First-principles data

## interstitial O near the interface of monoclinic HfO2(001) on amorphous SiO2, 5.4 Å into the amorphous SiO2 from interface 2, bonded to 2 Si at charge 0, bonded to 2 Si at charge -2
TASK results
remark: one site in one model; a metastable level in HSE06; the defect moves or rebonds away from this site; not converged with the cell's size; the same calculation in HSE06 missed its lab check
Fermi level above the monoclinic HfO2 VBM at which charge states -1 and -2 have equal formation energy: 1.12 eV